Calculated properties

Task: estimate the BEEF-vdW on rescaled rev-vdW-DF2 geometries result for outward diffusion of N at the Pt(111) surface (2.1 N atoms/nm², from its most stable site up to 2.15 Å deep to that on the surface).
Answer: overall activation barrier E_a (not ZPE-corrected) 0.17 eV

Task: estimate the r²SCAN+rVV10 result for polar orthorhombic (Pca21) HfO2 with Y on 12.5% of the cation sites and F on 6.25% of the anion sites (stress-free, one quasi-random Hf28Y4O60F4 cell).
Answer: V/N_cation 33.96 Å^3 and average anion off-centering along the polar direction, relative to the fluorite sites 0.280 Å

Task: estimate the r²SCAN+rVV10 result for Bi_Se point defect in suspended monolayer InSe.
Answer: charge state with the lowest formation energy at midgap E_F -1 e

Task: estimate the r²SCAN result for fluorine substituting for oxygen in amorphous indium zinc oxide with In:Zn = 5:1 (charge +1, as a fluoride ion, with F bonded to In at 2.17 Å, In at 2.18 Å) (remark: a learned potential made the glass).
Answer: ω_max of the defect (harmonic, host fixed) 406 1/cm and Bader effective charge of that F -0.81 e

Task: estimate the r²SCAN + T-matrix and Boltzmann transport result for Ge-site N (N_Ge) in zinc-blende GeSi (ordered model, charge -1, N relaxed off the site, no free-carrier scattering, 1e20 defects/cm³) (remark: this method missed its lab check on dopants that give free carriers; the real, disordered material conducts heat much less well; its structure depends on the supercell's size).
Answer: average phonon-defect scattering rate at 0.5 THz due to force-constant changes only 0.13 ns⁻¹, average phonon-defect scattering rate at 1 THz due to force-constant changes only 3.2 ns⁻¹, average phonon-defect scattering rate at 1.5 THz due to force-constant changes only 48 ns⁻¹, average phonon-defect scattering rate at 2 THz due to force-constant changes only 230 ns⁻¹, average phonon-defect scattering rate at 3 THz due to force-constant changes only 62 ns⁻¹ and average phonon-defect scattering rate at 4 THz due to force-constant changes only 90 ns⁻¹

Task: estimate the HSE06 result for a near-interfacial H_i defect in the Al2O3-on-4H-SiC(0001) structure (1.2 Å into the amorphous Al2O3 from interface 1, the Si face, (0001), of 4H-SiC against Al2O3, bonded to 1 O at charge +1, bonded to 2 Al at charge -1) (remark: one site in one model; the glass itself may hold the carrier; includes a wider rearrangement of the stack; its depth differs with its charge; this method missed its lab check; includes rebonding).
Answer: ΔQ between the relaxed geometries of charge states +1 and -1 12.6 amu^½ Å

Q: What does LAK with a full core hole on r²SCAN geometries give for an O atom (neighbours Ga at 1.91 Å (which has 4 O), Ga at 1.91 Å (4 O), Ga at 1.99 Å (5 O), Ga at 2.23 Å (5 O)) in Ga2O3 (amorphous) (defect-free, quenched sample 3, 1 eV broadening, energy scale calibrated to ZnO's measured peak) (remark: such values missed their lab check; a learned potential made the glass)?
A: The oxygen K-edge XAS onset (0.25 Mb cross-section threshold) is 533.21 eV, the center of gravity of the O K-edge absorption from 528 to 548 eV is 538.98 eV, the O K-edge XAS peak position (1st of 3 peaks) is 534.6 eV, the energy of the 2nd of 3 peaks in the O K-edge XANES is 537.9 eV and the energy of the 3rd of 3 absorption maxima at the oxygen K edge is 543.9 eV.

Q: What does PBEsol ΔSCF on r²SCAN geometries give for P on Ge's site next to interstitial O in diamond-cubic Ge in Fd-3m (at the measured lattice, charge +1, atom: Ge with 1 O at 1.84 Å and 3 Ge at 2.42 to 2.43 Å, 1.8 Å from the defect) (remark: such values missed their lab check; one k-point can split like atoms by about 0.3 eV; it made Ge-O's shifts about four times too small)?
A: The binding-energy shift of the Ge 2p photoemission peak from its position in the defect-free material is 0.67 eV.

Q: What does optB86b-vdW give for the SnS2/Ga2Se3 heterobilayer with polar α-In2Se3-type Ga2Se3 (1×1 on 1×1 cells, the polar layer strained to fit, the polar layer's dipole towards SnS2, which lies on its fourfold side) (remark: not checked against measurements; rough, as the gap is nearly or fully closed)?
A: The interlayer BE is 21.23 meV/Å^2 and the interlayer distance between facing atomic planes is 3.070 Å.

Task: estimate the LAK on r²SCAN geometries result for a Zn atom (bonded to 4 O at 1.94 to 2.10 Å) in amorphous 1:3:2 indium-gallium-zinc oxide (defect-free, quenched sample 4) (remark: such values missed their lab check; a learned potential made the glass).
Answer: ⁶⁷Zn quadrupolar coupling constant C_Q 17.0 MHz

Task: estimate the PBE0-D3(BJ) result for the gas-phase reaction Sn(dmae)2 → Sn(dmae) + dmae (dmae: 2-dimethylaminoethoxo).
Answer: Sn-O internuclear distance to the outgoing ligand in the undissociated reactant 2.059 Å, Sn-N internuclear distance to the outgoing ligand in the undissociated reactant 2.500 Å, total Mayer-Wiberg bond order to the leaving ligand 0.92, net Bader charge on the leaving group in the reactant -0.64 e and non-ZPE-corrected dissociation energy to fragments in their unrelaxed geometries 408 kJ/mol

Task: estimate the ωB97M-V//ωB97X-D3(BJ) result for the gas-phase dissociative electron attachment e⁻ + BMe3(OH2) → BMe2(OH2)⁻ (as loosely held pieces) + CH3 (remark: not checked against measurements).
Answer: 0 K thermochemical limit for the reaction 3.82 eV